{"compound": "MgO", "space_group": "Fm-3m", "system": "Re on Mg's site, net spin 3 μB at charge +2 and 2 μB at charge +1", "method": "HSE06", "remark": "from an extrapolated curve; such barriers missed their lab check, and real ones can be far lower", "classical capture barrier from the configuration-coordinate curves (electron capture at charge +2) [eV]": 0.67}
{"compound": "HfZrO4", "space_group": "Pc", "system": "Ag on Hf's site, net spin 0 μB at charge -1 and 1 μB at charge -2", "method": "HSE06", "remark": "such barriers missed their lab check, and real ones can be far lower", "classical capture barrier from the configuration-coordinate curves (electron capture at charge -1) [eV]": 1.45, "Marcus capture barrier (electron capture at charge -1) [eV]": 1.79}
{"compound": "tetragonal SrTiO3", "space_group": "I4/mcm", "system": "vacancy of Ti, net spin 0 μB at charge -2 and 1 μB at charge -3, in a metastable form at charge -2", "method": "HISS", "remark": "one charge is never the lowest (negative U); one vibration describes it poorly; depends on the cell's size; may include a distortion of the host itself; from an extrapolated curve; such barriers missed their lab check, and real ones can be far lower", "classical capture barrier from the configuration-coordinate curves (electron capture at charge -2) [eV]": 0.45, "Marcus capture barrier (electron capture at charge -2) [eV]": 0.27, "Marcus capture barrier (hole capture at charge -3) [eV]": 0.29}
{"compound": "rutile titanium dioxide", "space_group": "P4_2/mnm", "system": "Hg at the Ti position (HgTi), spin magnetic moments of 0 and 1 μB in charge states +2 and +1, respectively", "method": "DD-r2SCAN", "remark": "one charge is never the lowest (negative U); depends on the cell's size; such barriers missed their lab check, and real ones can be far lower", "classical capture barrier from the configuration-coordinate curves (electron capture at charge +2) [eV]": 0.52, "Marcus capture barrier (electron capture at charge +2) [eV]": 0.64}